{"compound": "LiScIrP", "space_group": "F-43m", "method": "HSEsol", "calculated lowest direct bandgap [eV]": 0.760}
{"compound": "Rb2HfBr6", "space_group": "I4/m", "method": "B1WC", "calculated lowest direct bandgap [eV]": 4.332}
{"compound": "MgCdZn2O4", "space_group": "R3m", "method": "DSH", "calculated lowest direct bandgap [eV]": 2.896}
{"compound": "Y3Sc2GaN6", "space_group": "P3m1", "system": "at the lattice parameters of Y3Sc2InN6", "method": "revPBE0", "calculated lowest direct bandgap [eV]": 2.707}
{"compound": "BeZnS2", "space_group": "R3m", "system": "+0.8% biaxial strain in the (0001) plane", "method": "DD-RSH-CAM", "calculated lowest direct bandgap [eV]": 5.062}
{"compound": "Al2PSb", "space_group": "P3m1", "system": "+3% axial strain in the [11-20] direction", "method": "revPBE0", "calculated lowest direct bandgap [eV]": 1.411}
{"compound": "Pb5Se4Te", "space_group": "C2/m", "method": "HSE", "calculated lowest direct bandgap [eV]": 0.884}
{"compound": "orthorhombic perovskite strontium zirconate", "space_group": "Pnma", "method": "evGW0@r2SCAN", "calculated lowest direct bandgap [eV]": 5.716}
{"compound": "TeSe2", "space_group": "C2", "system": "at a pressure of 2 GPa", "method": "HSE06+D3(BJ)", "calculated lowest direct bandgap [eV]": 0.853}
{"compound": "ScGa4AlAs6", "space_group": "P3m1", "method": "DD-RSH-CAM", "calculated lowest direct bandgap [eV]": 1.658}
{"compound": "HgPbS2", "space_group": "P-4m2", "method": "PBE0+SOC", "calculated lowest direct bandgap [eV]": 2.200}
{"compound": "reidite-type hafnium silicate", "system": "under biaxial strain of +2.4% in the (110) plane, other dimensions fixed", "method": "GGA-PBEsol", "calculated lowest direct bandgap [eV]": 4.839}